Simulation summary

Formula  Case  Functional  Remark  Result
O-site vacancy in 5:1 In:Zn amorphous oxide (cation atomic ratio)  EF at the CBM, referenced to ½O2  r2SCAN meta-GGA  a learned potential made the glass; not checked against measurements  standard deviation among samples of the formation energy at the energetically most favorable site, charge +2 0.20 eV; standard deviation among samples of the formation energy at the energetically most favorable site, charge 0 0.27 eV
H at an interstitial site in amorphous In-Ga-Zn oxide (In:Ga:Zn = 4:2:3 at. ratio)  EF at the CBM, referenced to ½H2  r2SCAN meta-GGA  a learned potential made the glass; not checked against measurements  standard deviation among samples of the formation energy at the energetically most favorable site, charge +1 0.09 eV; standard deviation across samples of the formation energy at the most stable site in charge state -1 (hydride only for charge -1) 0.37 eV
an O vacancy in amorphous In-Ga-Zn oxide (In:Ga:Zn = 2:1:2)  Fermi level at the conduction band minimum, against ½O2  HSE06 hybrid DFT  a learned potential made the glass; not checked against measurements  standard deviation among samples of the formation energy at the energetically most favorable site, charge +2 0.12 eV; standard deviation among samples of the formation energy at the energetically most favorable site, charge 0 0.17 eV
H at an interstitial site in amorphous In-Ga-Zn oxide (In:Ga:Zn = 10:1:1 at. ratio)  EF at the CBM, referenced to ½H2  DD-PBE0  a learned potential made the glass; not checked against measurements  standard deviation among samples of the formation energy at the energetically most favorable site, charge +1 0.11 eV; standard deviation across samples of the formation energy at the most stable site in charge state -1 (hydride only for charge -1) 0.18 eV
interstitial H in amorphous In-Ga-Zn oxide (In:Ga:Zn = 2:2:1)  Fermi level at the conduction band minimum, against ½H2  HSE06 hybrid DFT  a learned potential made the glass; not checked against measurements  standard deviation among samples of the formation energy at the energetically most favorable site, charge +1 0.18 eV; standard deviation across samples of the formation energy at the most stable site in charge state -1 (hydride only for charge -1) 0.24 eV
H at an interstitial site in amorphous In-Ga-Zn oxide (In:Ga:Zn = 1:4:1 at. ratio)  EF at the CBM, referenced to ½H2  HSE06 (relaxed in HSE06)  a learned potential made the glass; not checked against measurements  standard deviation among samples of the formation energy at the energetically most favorable site, charge +1 0.18 eV; standard deviation across samples of the formation energy at the most stable site in charge state -1 (hydride only for charge -1) 0.27 eV
an O vacancy in amorphous In-Ga-Zn oxide (In:Ga:Zn = 5:1:6)  Fermi level at the conduction band minimum, against ½O2  HSE06 (relaxed in HSE06)  a learned potential made the glass; not checked against measurements  standard deviation among samples of the formation energy at the energetically most favorable site, charge +2 0.35 eV; standard deviation among samples of the formation energy at the energetically most favorable site, charge 0 0.20 eV
O vacancy in low-density a-InGaZnO4 (density 5.53 g/cm³)  EF at the CBM, referenced to ½O2  HSE06 (relaxed in HSE06)  a learned potential made the glass; not checked against measurements  standard deviation among samples of the formation energy at the energetically most favorable site, charge +2 0.16 eV; standard deviation among samples of the formation energy at the energetically most favorable site, charge 0 0.17 eV
H at an interstitial site in amorphous In-Ga-Zn oxide (In:Ga:Zn = 2:3:1 at. ratio)  EF at the CBM, referenced to ½H2  r2SCAN meta-GGA  a learned potential made the glass; not checked against measurements  standard deviation among samples of the formation energy at the energetically most favorable site, charge +1 0.21 eV; standard deviation across samples of the formation energy at the most stable site in charge state -1 (hydride only for charge -1) 0.12 eV
H at an interstitial site in amorphous In-Ga-Zn oxide (In:Ga:Zn = 1:2:1 at. ratio)  EF at the CBM, referenced to ½H2  r2SCAN meta-GGA  a learned potential made the glass; not checked against measurements  standard deviation among samples of the formation energy at the energetically most favorable site, charge +1 0.19 eV; standard deviation across samples of the formation energy at the most stable site in charge state -1 (hydride only for charge -1) 0.32 eV
an O vacancy in amorphous In-Ga oxide (In:Ga = 3:1)  Fermi level at the conduction band minimum, against ½O2  HSE06 (relaxed in HSE06)  a learned potential made the glass; not checked against measurements  standard deviation among samples of the formation energy at the energetically most favorable site, charge +2 0.25 eV; standard deviation among samples of the formation energy at the energetically most favorable site, charge 0 0.12 eV
H_i defect in amorphous Ga-Zn oxide, cation ratio Ga:Zn = 1:1  EF at the CBM, referenced to ½H2  DD-PBE0  a learned potential made the glass; not checked against measurements  standard deviation among samples of the formation energy at the energetically most favorable site, charge +1 0.08 eV; standard deviation across samples of the formation energy at the most stable site in charge state -1 (hydride only for charge -1) 0.32 eV